Formula, Symmetry, Case, Functional, Remark, Result
alpha-aluminum oxide, "R-3c, rhombohedral", "Mg(Al)–Y(Al) pair, charge 0, spin 1/2, about C1 symmetry, nucleus: Mg with 6 O at 1.90 to 2.30 Å, part of the defect, 2.3 Å from the atom with the most spin", hybrid DFT (HSE06), the isotropic part lacks core polarization, ²⁵Mg isotropic hyperfine coupling constant 3.03 MHz; anisotropic ²⁵Mg hyperfine coupling constant b (A∥ = a + 2b) -0.15 MHz
SiCl₄ on Si-terminated NbSi₂(10-12) with 3.9 preadsorbed CH₃O per nm², -, lateral cell area: 1.53 nm², rev-vdW-DF2, -, q_ads (Bader) -0.05 e; change in work function due to adsorption 0.12 eV; highest unscaled harmonic adsorbate frequency ω_max 585 cm⁻¹
bare (0001)-oriented slab of hexagonal La₂O₃, -, "C atom (bonded to H, N and C; one of 2 alike) of intact adsorbed pyridine, 0.83 nm⁻² coverage", r2SCAN on r2SCAN+rVV10 geometries, "a little less sure, as it converged slowly", "final-state partial charge on C from Bader analysis, including the charge of the core hole -0.72 e; Bader electrons gained by the adsorbate upon core-hole creation (overestimates the charge transfer) 0.18"
polar orthorhombic (Pca21) Hf0.5Zr0.5O2 with Y on 12.5% of the cation sites and F on 6.25% of the anion sites, -, "stress-free, one quasi-random Hf14Zr14Y4O60F4 cell", hybrid DFT (HSE06), -, direction-averaged clamped-strain static permittivity 21.8; static relative permittivity ε_r along the long axis a at constant strain 18.9; static dielectric tensor component ε_22 at constant strain 22.6; static dielectric constant parallel to the polarization axis c at constant strain 23.9
zinc sulphide, "F-43m, cubic", "stretched along [100], otherwise unconstrained", DFT (r2SCAN), -, "min. phonon freq. (30% tensile strain, small-supercell q-points, excl. Γ acoustic modes, imaginary if < 0) 1.68 THz"
"bismuth interstitial in hydrogenated silicon nitride glass (SiN:H), 20 at.% hydrogen", -, "0 charge state, average over supercells", DFT (r2SCAN), not checked against measurements; the glass is a bond-switching model; a lower path may be missing; charge or spin leaves the guest in some cells; an electronic state is unsure, migration barrier over 10 Å from the lowest-energy site 4.31 eV
"Si₀.₅Ge₀.₅(100)(2×1) with one H at each end of every dimer, after taking up 3.3 × 10¹⁴ HF/cm²", -, "recoil ejection of H from the surface, H bonded to 1 surface Ge atom and 1.79 Å lower than the highest atom, initial velocity along the outward normal, 1.22 nm² supercell, T = 0 K", RPBE on r2SCAN geometries, not checked against measurements, energy required to fully detach neutral H without re-optimisation of any atomic positions 2.97 eV
Ge-doped cubic BN (F-43m) with 6.25% of the N sites substituted (5.3×10²¹ cm⁻³), -, "neutral impurities periodically arranged on sites of -43m symmetry, undoped crystal's r2SCAN cell dimensions, no spin-orbit interaction", TASK on r2SCAN geometries, "not checked against measurements; another form is close in energy, and other methods may prefer it; its carriers are neither clearly free nor bound", "conduction-band shift ΔE_c relative to the undoped crystal, aligned at the host cores 0.085 eV; fraction of spectral weight preserved at the conduction band edge 93 %; Ge-projected weight of the conduction-band edge 7.9 %; exchange splitting of the conduction band minimum (minority minus majority spin) 0.069 eV"
4H-silicon carbide, -, "S(C)–Ti(Si) pair, 4H polytype, charge +1, spin 1/2, on the quasi-cubic site of C and the quasi-cubic site of Si, about Cs symmetry, nucleus: Ti with 4 C at 1.97 to 2.40 Å, 1 S at 2.39 Å and 1 Si at 2.64 Å, part of the defect and with the most spin", hybrid DFT (HSE06), "transition-metal guests' couplings missed their lab check; not fully relaxed; much of the isotropic part may be the PAW potential's error; the orbital term is left out, and may be large", ⁴⁷Ti principal hyperfine coupling constant (smallest in magnitude) 21.9 MHz; principal titanium-47 hyperfine parameter of intermediate magnitude 21.9 MHz; ⁴⁷Ti principal hyperfine coupling constant (largest in magnitude) 57.9 MHz; core correction A_1c to the isotropic ⁴⁷Ti HFCC 42.9 MHz
zirconium disilicide, "Cmcm, orthorhombic", rearranged defect that replaces one Zr with B, DFT (PBEsol), not checked against measurements, "formation energy above that of the most favorable B site, at the Zr-rich extreme where the formation energy of a native defect falls to zero 5.12 eV; formation energy above that of the most favorable B site, at the Si-rich extreme where the formation energy of a native defect falls to zero 0.00 eV; formation energy relative to the most stable B site, at the midpoint of the chemical potential range 2.38 eV"
gaseous Mo(CO)4(PMe3), -, name: tetracarbonyl(trimethylphosphine)molybdenum, G0W0@ωB97X-D3(BJ)//ωB97X-D3(BJ), not checked against measurements, "E_B of occupied level 19 (numbered from the HOMO, degenerate levels grouped) 18.3 eV; E_B of occupied level 20 (numbered from the HOMO, degenerate levels grouped) 18.6 eV; E_B of occupied level 21 (numbered from the HOMO, degenerate levels grouped) 23.0 eV; E_B of occupied level 22 (numbered from the HOMO, degenerate levels grouped) 24.9 eV; E_B of occupied level 23 (numbered from the HOMO, degenerate levels grouped) 33.3 eV; E_B of occupied level 24 (numbered from the HOMO, degenerate levels grouped) 34.0 eV"
hydrolysis of the Al–N bond in the AlN cluster model AlF₂(H₂O)-NHAl(OH)₂(H₂O) by H2O in aqueous solution, -, "3 extra explicit H2O, pure water, hydrolysis reaction", ωB97M-V/SMD//B3LYP-D4, "this method missed its lab check; the metal has fewer neighbors than in many solids, so may react far more easily than its film; the metal may hold too few waters; ωB97M-V's barriers on metals are below measured ones; forms with a further bridge, which can be much lower, were left out", gas-phase electronic component of the free-energy barrier at 25 °C 65.5 kJ mol⁻¹; continuum solvation contribution to the Gibbs energy of activation at 25 °C 10.5 kJ mol⁻¹; ZPE contribution to ΔG‡ at 25 °C -12.0 kJ mol⁻¹; thermal enthalpy term in the activation free energy at 25 °C -0.2 kJ mol⁻¹; entropy term (-TΔS) of the free energy barrier at 25 °C -1.8 kJ mol⁻¹
Ti at the coincidence interface of Rh(111) with N-terminated wurtzite AlN(000-1), -, "one solute atom per 0.75 nm², matched at 4:3 surface cells, rotated by 30°, AlN strained by -0.1% and -0.1%", DFT (r2SCAN), "this method missed its lab check; an idealized interface, with no sites tried inside the AlN; includes a transfer of charge that parted faces wouldn't have", "free-surface minus interface segregation energy per solute atom (Rice-Wang, negative = embrittling), with the solute on the AlN fracture surface -1.79 eV; change in work of separation per unit area, solute on the AlN fracture surface -0.38 J m-2"
polar orthorhombic hafnia, "Pca2₁, orthorhombic", "C(O)–Sr(Hf) pair, lowest-energy configuration for each charge state", hybrid DFT (HSE06), not checked against measurements, donor level (1+/0) above E_v 3.36 eV; pressure coefficient of ε(+1/0) − E_V -11 meV/GPa; d[E_C − ε(+1/0)]/dP 20 meV/GPa
"clean Si(001)-2x1, Sb top layer", -, "neutral S atom on Si's site, lateral cell area of 2.36 nm²", rev-vdW-DF2//r2SCAN+rVV10, r2SCAN+rVV10 missed its lab check; includes a rearrangement of the surface; may include the trapping of the dopant's carrier, "E_seg(9→3), inter-row site, negative = favourable -0.06 eV; segregation energy from the ninth to the third atomic layer (under a dimer row), negative if favourable -0.18 eV"
adsorbate-free Ir(111) surface, -, "ordered monolayer of the alkyne C12H5F17 (R-C≡CH → RCC* + ½ H2, R = 1H,1H,2H,2H-perfluorodecyl), molecular coverage 2.62 nm⁻², 1 per periodic cell", BEEF-vdW on rev-vdW-DF2 geometries, this kind of calculation missed its lab check; such changes were mostly too negative, work function shift ΔΦ on coating -0.50 eV